compound  symmetry  system  theory  remark  result
free-standing SnO₂(110) thin film (rutile, P42/mnm, 4 cation layers)  -  in-plane lattice constants optimized, areas taken before relaxation, unpassivated  r2SCAN+rVV10  not checked against measurements  surface energy σ (mean of both faces) 1.5 J/m2; energy difference ΔE relative to the bulk tetragonal rutile (P42/mnm) phase 499.6 meV per cation; absolute difference in E_vac between the top and bottom surfaces 0.00 eV
F_O in amorphous In-Ga-Zn-O (In:Ga:Zn = 4:2:3)  -  threefold O site in the pristine host, with Ga at 1.80 Å, Zn at 1.89 Å and In at 2.14 Å  r2SCAN  a learned potential made the glass; not checked against measurements; one site in one model  energy of reaction of ½F₂ with the oxygen vacancy of charge 0 to give a filled site of charge +1 (Fermi level at the bottom of the conduction band, negative if energetically favourable) -4.43 eV; energy of reaction of ½F₂ with the oxygen vacancy of charge +2 to give a filled site of charge +1 (Fermi level at the bottom of the conduction band, negative if energetically favourable) -3.94 eV
argutite (GeO₂)  -  Taᵢ defect, Δμ_i = 0 for all elements, relative to the elemental phases  r2SCAN with HSE06 band edges  a lower state may be missing; an unsure finite-size correction; not checked against measurements  formation energy ΔE_f with the Fermi level at the center of the bandgap 0.74 eV; equilibrium charge state for a mid-gap Fermi level 5 e
Ir(CH₂CHCHCH₂)* dissociation to Ir(CH₂CHCCH₂)* + H* at the (211) surface of iridium  -  -  rev-vdW-DF2  -  C–H distance in the transition state, breaking bond 1.50 angstrom; modulus of the imaginary harmonic frequency of the transition structure on a rigid slab 796 cm⁻¹; net Bader charge on the adsorbate in the activated complex -0.19 e; ZPE difference between transition state and initial state -0.14 eV
amorphous Ta₂O₅ with 4.7×10¹⁴ OH/cm²  -  reaction O-H* + HfCl4 → O-HfCl3* + HCl at a full inhibitor layer of butanethiol (bound by BuSH + OH* → C4H9S* + H2O; 3.1 per nm²), slab cell with a surface area of 1.27 nm²  ωB97M-V//r2SCAN+rVV10  not checked against measurements; one patch of a glass that a learned potential made; the slab has a lower form  reaction energy including product desorption, relative to the separated reactants -0.85 eV
unsupported 8-cation-layer Hf₀.₅Zr₀.₅O₂ (110) slab cleaved from the tetragonal P42/nmc phase  -  indexed using lattice parameters 3.6, 3.6 and 5.2 Å, alternating planes of hafnium and zirconium, uptake of 2 H₂O per 26 Å² cell on each face  one-shot HSE06 on r2SCAN+rVV10 orbitals and geometries  not checked against measurements; it may have no barrier to the lower form; sensitive to the arrangement of H; only metastable  shift in bulk-based ionization potential from the bare-slab value (averaged over both surfaces) -1.96 eV
gas-phase dissociation AlCl2(OSiMe3) → AlCl(OSiMe3) + Cl  -  -  ωB97M-V//ωB97X-D3(BJ)  not checked against measurements  bond dissociation energy D_0 5.12 eV
Ge  -  Mg_Ge defect, optimal growth conditions for doping, Mg at -0.53 eV and Ge at 0 eV on a chemical-potential scale where the pure elements are 0  r2SCAN with HSE06 band edges  an unsure finite-size correction; not checked against measurements  ΔE_f(q = 0) with the Fermi energy at the VBM 2.11 eV; ΔE_f(q = -1) with the Fermi energy at the VBM 2.25 eV; ΔE_f(q = -2) with the Fermi energy at the VBM 2.56 eV; formation energy ΔE_f with the Fermi level at the center of the bandgap 1.80 eV
β-Si3N4(0001) with 6.0 Cl and 6.0 NH per nm²  -  surface Si atom (bonded to 4 N; 3.2 Å below the surface's top heavy atom; one of 9 alike)  HSE06 ΔSCF on r2SCAN+rVV10 geometries  its lab check passed, but had no case like this  Si 2p3/2 ionization potential (IP, relative to vacuum, aligned to one experimental line) 106.96 eV
reaction of H₃PO₄ with Ga(OH)₂(H₂O)–SbH₂ (model compound for GaSb) that cleaves the Ga–Sb linkage in aqueous solution  -  explicit solvation by 3 further H2O, 1 mol dm⁻³ etchant, mechanism in which the metal first coordinates the new ligand  B3LYP-D4/C-PCM  this method missed its lab check; the metal has fewer neighbors than in many solids, so may react far more easily than its film; the metal may hold too few waters; ωB97M-V's barriers on metals are below measured ones  G(top) − G(bottom) at 25 °C for the two points that set the ωB97M-V barrier 91.9 kJ/mol
individual Mo atom on the (110) surface of Ag  -  -  r2SCAN+rVV10  the adatom is metastable, as it's lower once it enters or rearranges the surface  shortest interatomic distance to Ag at the equilibrium adsorption site (lowest in energy) 2.82 angstrom; height h at the preferred adsorption site, above the top atom of the clean surface 1.39 angstrom; Bader charge q in the most favorable site 0.42 e; absolute Hirshfeld spin moment of the adatom at its most stable site 4.30 Bohr magnetons
S-site F in free-standing 2H-MoS₂ single layer  -  -  rev-vdW-DF2  such values missed their lab check  (+1/0) level relative to the valence band maximum 0.94 eV; (+1/0) level's depth below the conduction band minimum 0.79 eV; position of the +1/0 defect transition level relative to E_vac -5.22 eV; (0/−1) level relative to the valence band maximum 2.01 eV; (0/−1) level's depth below the conduction band minimum -0.28 eV; position of the 0/-1 defect transition level relative to E_vac -4.15 eV
wurtzite AlN  P63mc  Se on N's site, charge -1  PBEsol  -  smallest eigenvalue of the on-site force-constant matrix of Se 14.9 eV/Å²; intermediate principal value of the onsite force-constant tensor Φ_ii of the selenium atom 17.7 eV/Å²; maximum principal value of the onsite force-constant tensor Φ_ii of the selenium atom 18.0 eV/Å²
OsSi  Pm3̄m  O_Si defect  RPBE + defect scattering theory  not checked against measurements; spin-orbit coupling would change it  dilute-limit defect resistivity per at.% 12.0 μΩ cm per at.%
a-In–Ga–Zn–O with cation ratio In:Ga:Zn = 10:1:1  -  O atom (bonded to 4 In; 3.11 Å from the defect) at an O vacancy holding one H (charge +1; as H on metal; the missing O was bonded to 4 In; nearest metals In at 2.0 Å, In at 2.3 Å, In at 2.6 Å, In at 2.7 Å and Ga at 3.4 Å)  r2SCAN  not checked against measurements; a learned potential made the glass; without the cell's charged background, about 0.2 eV higher per unit of positive charge; with the core hole its sign may differ  initial-state contribution to the O 1s binding energy shift from the average over O atoms in the defect-free film 0.18 eV; defect-induced initial-state shift in the O 1s binding energy of the same atom -0.03 eV
Si2N2O  Cmc21  Sn on Si's site, net spin 1 μB at charge -1 and 0 μB at charge -2  r2SCAN  one charge is never the lowest (negative U); this method missed its lab check  (−1/−2) level relative to the valence band maximum 3.81 eV; (−1/−2) level's depth below the conduction band minimum 1.82 eV